r2SCAN run on tetragonal Mn₂ZrS₄ [P4₁22] finished: electron density of states mass = 0.24 m_e, effective density of conduction states at 300 K = 3e+18 per cm³, distance to the next conduction band of its spin = 0.49 eV, distance to the conduction bottom of the other spin = 0.45 eV, hole mass = 1.1 m_e, hole density of states mass = 0.74 m_e
r2SCAN+rVV10 run on rhombohedral Rb₃KCdCl₆ [R-3c] finished: electron density of states mass = 0.51 m_e, effective density of conduction states at 300 K = 9.2e+18 per cm³, distance to the next conduction band = 0.71 eV, hole mass = 7.0 m_e, hole density of states mass = 11 m_e, effective density of valence states at 300 K = 9.5e+20 per cm³
r2SCAN+rVV10 run on tetragonal Cs₅P₅Se₁₂ [P-4] finished: electron density of states mass = 0.79 m_e, effective density of conduction states at 300 K = 1.8e+19 per cm³, distance to the next conduction band = 0.01 eV, hole mass = 1.5 m_e, hole density of states mass = 1.6 m_e, effective density of valence states at 300 K = 5.1e+19 per cm³
r2SCAN+rVV10 run on AgAt [F-43m] finished: electron density of states mass = 0.098 m_e, effective density of conduction states at 300 K = 7.7e+17 per cm³, hole mass = 0.73 m_e, hole density of states mass = 1.9 m_e, effective density of valence states at 300 K = 6.6e+19 per cm³, distance to the next valence band = 0.00 eV
r2SCAN+rVV10 run on Cs4Fe2S5 [P-1] finished: electron density of states mass = 18 m_e, effective density of conduction states at 300 K = 1.9e+21 per cm³, distance to the next conduction band of its spin = 0.08 eV, hole mass = 19 m_e, hole density of states mass = 11 m_e, effective density of valence states at 300 K = 9.4e+20 per cm³
r2SCAN+rVV10 run on tetragonal Al₂TeSe₂ [I4₁md] finished: electron density of states mass = 1.1 m_e, effective density of conduction states at 300 K = 2.9e+19 per cm³, distance to the next conduction band = 0.71 eV, hole mass = 2.4 m_e, hole density of states mass = 6.7 m_e, effective density of valence states at 300 K = 4.4e+20 per cm³
r2SCAN run on orthorhombic BaLaAlO₄ [P2₁2₁2₁] finished: electron density of states mass = 3.4 m_e, effective density of conduction states at 300 K = 1.5e+20 per cm³, distance to the next conduction band = 0.05 eV, hole mass = 4.2 m_e, hole density of states mass = 11 m_e, effective density of valence states at 300 K = 8.9e+20 per cm³
r2SCAN run on monoclinic CsKCN₂ [Cm] finished: electron density of states mass = 0.62 m_e, effective density of conduction states at 300 K = 1.2e+19 per cm³, distance to the next conduction band = 0.80 eV, hole mass = 2.4 m_e, hole density of states mass = 6.3 m_e, effective density of valence states at 300 K = 3.9e+20 per cm³
r2SCAN+rVV10 run on Cu6TaVTe8 [P-4m2] finished: electron density of states mass = 1.4 m_e, effective density of conduction states at 300 K = 4.1e+19 per cm³, distance to the next conduction band = 0.03 eV, hole mass = 0.56 m_e, hole density of states mass = 1.2 m_e, effective density of valence states at 300 K = 3.2e+19 per cm³
r2SCAN run on orthorhombic NaMgBr₂Cl [Cmcm] finished: electron density of states mass = 0.32 m_e, effective density of conduction states at 300 K = 4.6e+18 per cm³, distance to the next conduction band = 1.47 eV, hole mass = 1.9 m_e, hole density of states mass = 2.9 m_e, effective density of valence states at 300 K = 1.2e+20 per cm³
r2SCAN run on orthorhombic CuGa₂O(SeO₃)₃ [Pmna] finished: electron density of states mass = 9.0 m_e, effective density of conduction states at 300 K = 6.8e+20 per cm³, distance to the next conduction band of its spin = 0.05 eV, hole mass = 4.4 m_e, hole density of states mass = 6.2 m_e, effective density of valence states at 300 K = 3.8e+20 per cm³
r2SCAN run on monoclinic RbMnPaN₃ [P2₁/m] finished: electron density of states mass = 5.1 m_e, effective density of conduction states at 300 K = 2.9e+20 per cm³, distance to the next conduction band of its spin = 0.21 eV, hole mass = 1.2 m_e, hole density of states mass = 5.8 m_e, effective density of valence states at 300 K = 3.5e+20 per cm³